| Compound | Space group | System | Method | Remark | Result |
|---|---|---|---|---|---|
| HfSiO4 | I41/amd, tetragonal | substitutional Bi impurity at the Si site (Bi_Si) | r2SCAN with HSE06 band edges | a further charge may be stable; this method missed its lab check | highest stable charge q 1 e |
| Dy2O3 | Ia-3 | interstitial Ni | DD-RSH-CAM | a lower state may be missing; a further charge may be stable; the carriers may be the host's own; a charge may not be stable; this method missed its lab check | highest stable charge q 4 e |
| rhombohedral Bi2Te3 | - | substitutional I impurity at the Te site (I_Te), 3a site, CN = 6 (Bi), d_avg = 3.27 Å | DD-RSH-CAM | a further charge may be stable; this method missed its lab check | highest stable charge q 1 e; lowest stable net charge 0.00 e |
| orthorhombic Sb2Se3 | Pnma | interstitial Mg | hybrid DFT (HSE06) | a further charge may be stable; a lower state may be missing; this method missed its lab check | highest stable charge q 2 e |
| Si-I | - | Fe substitutional (Fe_Si) | r2SCAN with HSE06 band edges | a further charge may be stable; a lower state may be missing; this method missed its lab check | highest stable charge q 1 e |
| CdI2-type HfS2 | - | substitutional Ba impurity at the Hf site (Ba_Hf) | r2SCAN+rVV10 with HSE06 band edges | - | highest stable charge q 2 e |
| Lu on Mo's site in free-standing monolayer 2H-MoS2 | - | - | hybrid DFT (HSE06) | a further charge may be stable | highest accessible stable charge state q 0.00 e; lower end of the range of stable charges -2 e |
| Bi3SbTe6 | R-3m, rhombohedral | H at an interstitial site (H_i), atomically ordered alloy | hybrid DFT (HSE06) | a lower state may be missing; this method missed its lab check | highest stable charge q 1 e; lowest stable net charge -1 e |
| luzonite Ga0.75Al0.25As | - | substitutional Re impurity at the Ga site (Re_Ga), atomically ordered alloy | DD-RSH-CAM | a charge may not be stable | highest stable charge q 2 e |
| ordered Ga0.25Al0.75P | P-43m, cubic | substitutional H impurity at the P site (H_P), atomically ordered alloy | DD-RSH-CAM | - | highest stable charge q 2 e |
| ferroelectric SrBi2Ta2O9 | - | substitutional Ir impurity at the Sr site (Ir_Sr) | hybrid DFT (HSE06) | a further charge may be stable | highest stable charge q 3 e; lowest stable net charge -1 e |
| paratellurite (TeO2) | - | Ag at an interstitial site (Ag_i) | r2SCAN with HSE06 band edges | a lower state may be missing; the carriers may be the host's own; a charge may not be stable | highest stable charge q 3 e |
| InAlP2 | P-4m2 | Ge on In's site | hybrid DFT (HSE06) | a lower state may be missing; a further charge may be stable; this method missed its lab check | highest stable charge q 1 e |
| ordered Ga0.875Al0.125As | F-43m, cubic | substitutional Mn impurity at the Ga site (Mn_Ga), alloy with ordered site occupancy, 4a crystallographic site with 4 adjacent arsenic atoms, 2.46 Å away on average | r2SCAN with HSE06 band edges | a further charge may be stable; this method missed its lab check | highest stable charge q 0.00 e; lowest stable net charge -1 e |
| cubic In2O3 | - | substitutional La impurity at the In site (La_In), at the 24d position, 6 × O at ⟨d⟩ = 2.19 Å | DD-RSH-CAM | a further charge may be stable | highest stable charge q 1 e |
| orthorhombic Sb2S3 | - | substitutional Sn impurity at the Sb site (Sn_Sb), Wyckoff 4c, CN = 5 (S), d_avg = 2.70 Å | hybrid DFT (HSE06) | not checked against measurements | highest stable charge q 1 e; lowest stable net charge -1 e |